Simulation summary

compound; space group; case; theory; remark; a_iso(⁶⁷Zn) [MHz]; ⁶⁷Zn anisotropic hyperfine constant b (A∥ = a + 2b) [MHz]
rutile tin dioxide; P4_2/mnm; pair made of a zinc-for-tin substitution and a tantalum-for-tin substitution, charge 0, spin 1/2, about Cs symmetry, nucleus: Zn with 5 O at 2.01 to 2.27 Å, part of the defect, 2.27 Å from the atom with the most spin; r2SCAN on HSE06 geometries; the isotropic part lacks core polarization; -5.92; -0.17
rutile germania; P4_2/mnm; zinc-for-germanium substitution, charge -1, spin 1/2, about D2h symmetry, nucleus: Zn with 6 O at 1.95 to 2.02 Å, part of the defect and with the most spin; HSE06; the isotropic part lacks core polarization; -70.2; -25.2
beta-gallium(III) oxide; C2/m; pair made of a lithium interstitial defect and a zinc-for-gallium substitution, charge +2, spin 1, on the Ga site with 4 O at a mean 1.84 Å, about Cs symmetry, nucleus: Zn with 4 O at 1.80 to 2.08 Å, 1 Ga at 2.50 Å and 1 Li at 2.50 Å, part of the defect, 2.99 Å from the atom with the most spin; HSE06; the isotropic part lacks core polarization; 0.15; 0.08
wurtzite ZnO; P63mc; Ag on Zn's site next to a vacancy of O, charge +2, spin 1/2, about Cs symmetry, nucleus: Zn with 4 O at 1.96 to 2.01 Å, 3.28 Å from the atom with the most spin, mean of 2 alike; DD-PBE0 on HSE06 geometries; the isotropic part lacks core polarization; -5.30; -0.50